DFT results

CoFe2RuO6 in R3, No. 146 | r2SCAN+U | density: 5.90 g/cm³ | energy above competing phases: 60 meV/atom
ZrNi12B6 in R-3m, No. 166 | PBE | net magnetic moment: 0.0 μB per atom
CaMnO(AsO4) in C2/c | r2SCAN+U | spin polarisation of a current along its best direction: 0.0 % | largest altermagnetic splitting: 0.00 eV | mean altermagnetic splitting: 0.000 eV | lead of the best altermagnetic order over the best other: -11.4 meV per magnetic atom
YRe2B6 in Immm, No. 71 | PBE | formation energy: -0.4 eV per atom